First-principles data

(2×1) Si(100) with F on every dimer atom, one each, etch step F2(g) → F (on a further Si) + F (on a further Si and a further Si), with the surface's Si-Si parted (the first reaction of F2 near the Si-Si back bond of (*Si)SiF3; once the site has reacted with 2 F2), surface unit cell of 1.18 nm² / rev-vdW-DF2//r²SCAN+rVV10 (remark: r2SCAN+rVV10 missed its lab check on barriers; a lower path may exist; another bond may react more easily; the saddle may be that of another motion) / activation energy from the adsorbed state 0.13 eV / transition-state energy vs. reactants at infinite separation 0.03 eV / reverse barrier 5.56 eV / E_a,overall (largest rise from any state to a later one) 0.13 eV
β-Si₃N₄(0001) surface with 6.0 NH₂ groups and 6.0 NH groups per nm², etch step (*N)2(*NH)SiF + H2O(g) → (*N)2SiF(OH)···*NH2 (H2O adding across the Si-N back bond (to *NH); biaxially strained by -2%), 1.44 nm² supercell / HSE06-D3(BJ)//r²SCAN+rVV10 with a CCSD(T) cluster correction (remark: r2SCAN+rVV10 missed its lab check on barriers) / activation energy from the adsorbed state 1.99 eV / relative TS energy (separated reactants = 0) 1.58 eV / reverse barrier 0.84 eV
low-cristobalite SiO₂(101) with 4.9 single silanol groups per square nanometre, reaction O-GaEt2* + H2O + H2O → O-GaEt(OH)* + C2H6 + H2O (co-reactant's ligand exchange; following O-H* + GaEt3 → O-GaEt2* + C2H6; the grafted Ga is bonded to one O and one OH of the surface), surface cell area 1.63 nm² / HSE06-D3(BJ)//r²SCAN+rVV10 (remark: r2SCAN+rVV10 missed its lab check on barriers) / activation energy from the adsorbed state 1.17 eV / saddle-point energy relative to the separated reactants -0.34 eV / barrier for the back reaction of the adsorbed products 0.76 eV
fluorinated bixbyite In₂O₃(111) with 3.4 F/nm², ligand transfer F* + SiHCl(CH3)2 → Cl* + SiHF(CH3)2, which hands Cl to a top In atom (originally bonded to 3 O and 3 F), surface unit cell of 1.78 nm² / RPBE//r²SCAN+rVV10 (remark: r2SCAN+rVV10 missed its lab check on barriers) / activation energy from the adsorbed state 1.05 eV / transition-state energy vs. reactants at infinite separation 1.42 eV / E_TS − E_products(ads) 1.65 eV / overall energy barrier, desorption included (largest energy rise from any state to any later state) 1.42 eV
bare anatase TiO2(001), etch step CH3F(g) → CH3 (on 1 O) + F (on 1 Ti) (CH3F breaking its C-F bond), 1.28 nm² cell / RPBE//r²SCAN+rVV10 (remark: not checked against measurements; a higher saddle may lie on the way; the saddle covers only a later part of the step) / activation energy from the adsorbed state 1.27 eV / transition-state energy vs. reactants at infinite separation 1.06 eV
Si0.5Ge0.5(100)-(2×1), with one H on each dimer atom, etch step (*GeH)(*Si)2SiF + HF(g) → (*GeH)(*Si)SiF2 + *SiH (HF breaking the Si-Si back bond), at the Si that starts bonded to F at 1.62, Si at 2.35, Si at 2.36 and Ge at 2.46 Å, whose 2.36 Å bond breaks, 1.22 nm² cell / HSE06-D3(BJ)//r²SCAN+rVV10 with a ωB97M-V cluster correction (remark: r2SCAN+rVV10 missed its lab check on barriers; one random arrangement of the alloy) / activation energy from the adsorbed state 1.77 eV / relative TS energy (separated reactants = 0) 1.41 eV / reverse barrier 2.39 eV
borophosphosilicate glass with three B and two P to 14 Si (modelled as Si28B6P4O75), reaction P=O + H2O → P(OH)-OH of one molecule with one P=O bond, at one 1.45 Å bond picked for a low transition state, with the attacked P bonded to 4 O, and the double bond's O to 1 P / PBE0-D3(BJ) on r²SCAN+rVV10 geometries (remark: barely checked against measurements; the glass is a bond-switching model; other bonds change too; probably about 0.2 eV too low, to judge by coupled cluster on molecules; the highest of 2 saddles; includes the molecule's move from another atom, where it may react more easily; a higher saddle may lie on the way) / E_act with respect to the molecule's most favorable state next to the bond 0.65 eV
amorphous WO3 with 4.1 OH per nm² (a model of tungsten's native oxide), reaction RuO4 → RuO4 (which only trades O with the surface, and is left with no bond to it), 1.46 nm² cell / r²SCAN+rVV10 (remark: this method missed its lab check on barriers; one patch of a glass that a learned potential made; the saddle covers only part of the step; the saddle may be that of another motion) / activation barrier from the adsorbed state 1.18 eV / E_TS − E(separated reactants) 0.49 eV
AlN(101̄0) with Al-NH₂ and N-H surface groups, one on each top Al and N atom, reaction N-AlMe(OiPr)* + H → N-Al(OiPr)* + CH4 (ligand's removal by a hydrogen atom; following N-H* + AlMe2(OiPr) → N-AlMe(OiPr)* + CH4; the grafted Al is bonded to one N and one NH2 of the surface), surface cell area 0.93 nm² / RPBE//r²SCAN+rVV10 (remark: not checked against measurements) / activation energy from the adsorbed state 0.84 eV / saddle-point energy relative to the separated reactants 0.80 eV / barrier for the back reaction of the adsorbed products 2.44 eV
α-phase Al₂O₃(0001) surface after hydroxylation, with an areal density of bridging OH of 15.3 nm⁻², reaction O-H* + (O)2MoCl3* → (O)3MoCl2* + HCl (later ligand exchange; following O-H* + MoCl5 → O-MoCl4* + HCl and then O-H* + O-MoCl4* → (O)2MoCl3* + HCl; the grafted Mo is bonded to two O and one OH of the surface), surface cell area 1.37 nm² / rev-vdW-DF2//r²SCAN+rVV10 (remark: r2SCAN+rVV10 missed its lab check on barriers; a higher saddle may lie on the way) / activation energy from an intermediate 0.77 eV / reverse activation energy from an intermediate 0.50 eV / overall activation energy, largest rise from any state to a later one, with desorption included 0.92 eV
otherwise adsorbate-free Si₀.₇₅Ge₀.₂₅(001) 2×1 surface, epitaxially strained to Si (−1.0%), reaction H* + H* → H2(g) (recombinative desorption) at the two atoms of one dimer (Si-H and Si-H), surface cell area 2.36 nm² / RPBE//r²SCAN+rVV10 (remark: r2SCAN+rVV10 missed its lab check on barriers; one random arrangement of the alloy) / activation energy barrier (E_a) 2.29 eV / barrier for the back reaction of the adsorbed products 0.68 eV
bare (110) face of molybdenum, reaction Si(nBu)(OH)3 → C4H11O3Si* + H* (by O-H scission; Si(nBu)(OH)3 = butyltrihydroxysilane), 1.12 nm² surface unit cell / RPBE//r²SCAN+rVV10 (remark: r2SCAN+rVV10 missed its lab check on barriers) / activation barrier from the adsorbed state 0.29 eV / E_TS − E(separated reactants) 0.34 eV